Q: What does DFT-LDA give for Cu₂ZrCl₆ (space group R3̄, No. 148) (remark: doubtful)?
A: The electron effective mass is 1.65 electron masses.

Task: estimate the r²SCAN result for ordered HfSn₀.₅Si₀.₅O₄ (space group I4̄m2, No. 119).
Answer: electron effective mass 0.58 electron masses

Q: What does MACE-MPA-0+D3(BJ) (machine-learned potential) give for CoAsO₄ (space group C2/m, No. 12)?
A: The lowest optical phonon at the zone centre (negative if imaginary) is 184.1 cm⁻¹.

Task: estimate the GGA-PBEsol result for MoRh (space group P4/mmm, No. 123).
Answer: density of states within about 0.2 eV of the Fermi level 0.533 states/eV per atom, mean Fermi velocity 7.087 10⁵ m/s, Drude plasma energy (mean over directions) 7.515 eV, Drude plasma energy (in the basal plane) 7.702 eV, Drude plasma energy (along c) 7.125 eV and resistivity times mean free path, ρλ (mean over directions) 7.032 10⁻¹⁶ Ω m²

Q: What does r²SCAN give for ScHfC₂ (space group P6₃/mmc, No. 194)?
A: The volume is 12.6 Å³ per atom.

Task: estimate the GGA-PBEsol result for Cs2GeCl2I2 (space group I4/mmm).
Answer: volume 37.5 Å³ per atom

Task: estimate the HISS result for aluminium diboride (AlB₂) (space group P6/mmm, No. 191) (+0.5% uniaxial deformation along [0001]).
Answer: volume 8.4 Å³ per atom

Q: What does OFR2 give for CsScS2 (space group P-3m1)?
A: The volume is 25.3 Å³ per atom.

Q: What does PET-OMat-S (machine-learned potential) give for CsRb₂MgBr₅ (space group Immm, No. 71)?
A: The formation energy is -1.81 eV per atom.

Task: estimate the GGA-PBEsol result for 2H delafossite silver aluminium oxide (+2% uniaxial deformation along [0001]).
Answer: calculated smallest direct gap 2.288 eV

Q: What does GGA-PBEsol give for YZr₂ (space group R3̄m, No. 166)?
A: The volume is 24.8 Å³ per atom.

Q: What does HSE give for In₂Sb (space group P6₃/mmc, No. 194) (at the lattice parameters of In₂Bi)?
A: The lowest optical phonon at the zone centre (negative if imaginary) is -32.62 cm⁻¹.